DFT results

We ran r2SCAN+rVV10 on RuPdP4 (P2_1) and found that its volume per atom is 15 A^3/atom.

We ran DD-r2SCANH with spin-orbit coupling on AlRhO3 (P6_3/mmc) and found that its calculated bandgap energy is 4.0 eV.

When ErNb3C4 (R-3m) is calculated with r2SCAN meta-GGA, the ρ is 8.51 g/cm3, the energy above the lowest-energy combination of other phases is -2 meV per atom and the Fermi-level density of states is 0.30 per eV per atom.

We ran r2SCAN+rVV10 on MgSn2Br4Cl2 (C2/m) and found that its formation energy per atom is -1.2 eV per atom.

We ran HSE06 hybrid DFT on K2SeO3 (P-3) and found that its calculated bandgap energy is 5.7 eV.

We ran GGA-PBEsol on SrRhHgH (P-6m2) and found that its magnetization M is 0.0 μB per atom.

When Zr3Tl4 (P4/mbm) is calculated with r2SCAN meta-GGA, the Fermi speed is 2.62 10⁵ m/s.

When Li3In (Fm-3m) is calculated with r2SCAN, Reuss's bound at 300 K, the BR (300 K, r2SCAN) is 22.5 GPa.